aluminium nitride, titanium–oxygen defect pair (TiAl–ON), charge +1, spin 1/2, about Cs symmetry, nucleus: Al with 4 N at 1.88 to 1.89 Å, 3.23 Å from the atom with the most spin by r2SCAN on HSE06 geometries -> aluminum-27 nuclear quadrupole coupling eQV_zz/h -1.44 MHz, spin density integrated over the atom's Voronoi cell 0.009 electrons
corundum (aluminum(III) oxide), zirconium–carbon defect pair (ZrAl–CO), charge 0, spin 1/2, about C1 symmetry, nucleus: Al with 6 O at 1.85 to 1.98 Å, 4.56 Å from the atom with the most spin by HSE -> aluminum-27 nuclear quadrupole coupling eQV_zz/h 2.17 MHz, η 0.45, spin density integrated over the atom's Voronoi cell 0.003 electrons, s-orbital spin population in the atom's PAW sphere 0.001 electrons, integrated p spin density inside the atomic PAW sphere 0.001 electrons, integrated d spin density inside the atomic PAW sphere 0.001 electrons